Computed values

| crystal | case | method | remark | log10 γ (reaction probability per gas-phase collision with the surface, no blocking by the layer, 300 °C) |
|---|---|---|---|---|
| the reaction MoHCp(CO)3* → MoCp(CO)3* + H* on Mo(110) precovered with 11.4 O per nm² | 1.75 nm² cell | harmonic transition-state theory on rev-vdW-DF2 | this method missed its lab check on clean surfaces' barriers; the layer has a lower arrangement that the search missed; may be too fast, as any rise to the separated fragments isn't counted | 0.0 |
| reaction Rh(cod)(Cp)* → Rh(cyclo[CCH2CH2CHCHCH2CH2CH])(Cp)* + H* on Rh(211) precovered with 1.1 (Cp) per nm² | 1.78 nm² cell, cod: 1,5-cyclooctadiene | harmonic transition-state theory on rev-vdW-DF2 | this method missed its lab check on clean surfaces' barriers; may be too fast, as any rise to the separated fragments isn't counted | 0.0 |
| decomposition of surface-bound N2H4 to surface-bound NH2NH and H on Ru(0001) with 2.9 coadsorbed CH2CHCH2 per nm² | 1.02 nm² cell | harmonic transition-state theory on RPBE//rev-vdW-DF2 | any barrier to entering the layer is left out | -9.4 |